First-principles data

With r2SCAN+SOC, we obtain for a (100)-oriented Ca₃Ag₂ surface in P4/mbm (film thickness 12.0 Å) a γ_surf of 0.7 J m-2. Calculations on the (110) surface of Ca5Zn4Ge in P4/mmm (10.1 Å film) with r2SCAN+SOC (remark: doubtful: it includes the strain energy of another functional's geometry) yield a γ_surf of 0.7 J m-2. With r2SCAN+SOC, we obtain for a (101)-oriented Mg₅Pt₃ surface in I4/mcm (film thickness 4.7 Å) (remark: doubtful: it includes the strain energy of another functional's geometry) a γ_surf of 1.2 J m-2. Calculations on a (001)-oriented LaZnAl surface in C2/m (film thickness 10.9 Å) with r2SCAN yield a γ_surf of 0.8 J m-2. Calculations on a (010)-oriented CrPdAs surface in Pnma (film thickness 5.7 Å) with r2SCAN+rVV10 yield a γ_surf of 1.5 J m-2. Calculations on the (110) surface of BeCd2O3 in Cmc21 (15.0 Å film) with r2SCAN yield a γ_surf of 1.9 J m-2. Calculations on a (010)-oriented BaSiTe₃ surface in P-1 (film thickness 7.7 Å) with SCAN (remark: doubtful: it includes the strain energy of another functional's geometry) yield a γ_surf of 0.2 J m-2. Calculations on the (001) surface of Ti3VC3 in Cmcm (4.3 Å film) with r2SCAN yield a γ_surf of 1.9 J m-2. With r2SCAN, we obtain for a (001)-oriented wolframite-type FeVO₄ surface (film thickness 4.8 Å) (remark: not the ground state; doubtful: it includes the strain energy of another functional's geometry) a γ_surf of 0.7 J m-2. With PBEsol, we obtain for a (11-20)-oriented AuIn₂Sn₂Sb surface in R-3m (film thickness 10.7 Å) a γ_surf of 0.4 J m-2. Calculations on a (100)-oriented Pt₂Sn surface in I4/mmm (film thickness 5.9 Å) with PET-MAD-S 1.6 (machine-learned potential) yield a γ_surf of 1.5 J m-2. Calculations on a (101)-oriented Ba₅Ag surface in P4/mmm (film thickness 8.1 Å) with HSE06 (remark: doubtful: it includes the strain energy of another functional's geometry) yield a γ_surf of 0.4 J m-2. With SOGGA, we obtain for a (11-20)-oriented Pb₄SnSeTe₄ surface in R-3m (film thickness 9.0 Å) (remark: doubtful: it includes the strain energy of another functional's geometry) a γ_surf of 0.4 J m-2. Calculations on a (110)-oriented Ag₂Al surface in P4/nmm (film thickness 8.1 Å) with AM05 (remark: doubtful: it includes the strain energy of another functional's geometry) yield a γ_surf of 1.2 J m-2. Calculations on the (100) surface of NbPt6Ni2 in C2/m (22.0 Å film) with HSE06 (remark: doubtful: it includes the strain energy of another functional's geometry) yield a γ_surf of 1.9 J m-2. With HSE12s, we obtain for a (0001)-oriented Cu₃Al surface in P6₃/mmc (film thickness 8.4 Å) (remark: doubtful: it includes the strain energy of another functional's geometry) a γ_surf of 1.3 J m-2.